Crystal  Space group  System  Functional  Remark  Result
GaAl7N8  Cm  interstitial Cl, an ordered alloy  HSE06  a lower state may be missing; this method missed its lab check  q_max (stable charge states) 1 e; minimum stable charge state -1 e
rhombohedral Sb₂Te₃  R3̄m  point defect As(Te), on the 6c site with 3 Sb neighbours at a mean 3.00 Å  r2SCAN+rVV10 with HSE06 band edges  this method missed its lab check  q_max (stable charge states) 0.00 e; minimum stable charge state -1 e
α-Al2O3  R-3c  Ca on Al's site  r2SCAN with HSE06 band edges  a further charge may be stable; this method missed its lab check  q_max (stable charge states) 0.00 e; minimum stable charge state -1 e
GeSi₃  P4̄m2  point defect Moᵢ, an ordered alloy  DD-RSH-CAM  a lower state may be missing; this method missed its lab check  q_max (stable charge states) 1 e; minimum stable charge state 0.00 e
2H-WS2  P63/mmc  La on W's site  r2SCAN+rVV10 with HSE06 band edges  this method missed its lab check  q_max (stable charge states) 0.00 e
2H-WSe₂  -  point defect C(Se)  r2SCAN+rVV10 with HSE06 band edges  a further charge may be stable  q_max (stable charge states) 0.00 e; minimum stable charge state -1 e
wurtzite GaN  P63mc  Pt on Ga's site  HSE06  -  q_max (stable charge states) 2 e
α-Si₃N₄  P31c  point defect Ta(Si), on the 6c site with 4 N neighbours at a mean 1.74 Å  HSE06  this method missed its lab check  q_max (stable charge states) 1 e
corundum-type Ga₂O₃  -  point defect Cu(Ga)  r2SCAN with HSE06 band edges  the carriers may be the host's own; a charge may not be stable; this method missed its lab check  q_max (stable charge states) 2 e
rhombohedral YOF  -  point defect P(Y)  DD-RSH-CAM  a further charge may be stable  q_max (stable charge states) 2 e; minimum stable charge state 0.00 e
B4 ZnO  -  point defect Naᵢ  r2SCAN with HSE06 band edges  a lower state may be missing  q_max (stable charge states) 1 e; minimum stable charge state 0.00 e
cristobalite-like GeSe₂  I4̄2d  point defect H(Se)  r2SCAN+rVV10 with HSE06 band edges  this method missed its lab check  q_max (stable charge states) 1 e; minimum stable charge state -1 e
As₂Se₃  C2/m  point defect P(Se), on the 4i site with 3 As neighbours at a mean 2.64 Å  DD-RSH-CAM  this method missed its lab check  q_max (stable charge states) 1 e; minimum stable charge state -1 e
CuAu-I GaAlAs₂  -  point defect Zn(Ga), an ordered alloy  DD-RSH-CAM  this method missed its lab check  q_max (stable charge states) 0.00 e; minimum stable charge state -1 e
quartz (SiO₂)  P3₂21  point defect Bi(Si)  r2SCAN with HSE06 band edges  a further charge may be stable; this method missed its lab check  q_max (stable charge states) 1 e
ZrO₂  Pca2₁  point defect Bi(Zr)  DD-RSH-CAM  this method missed its lab check  q_max (stable charge states) 1 e; minimum stable charge state -1 e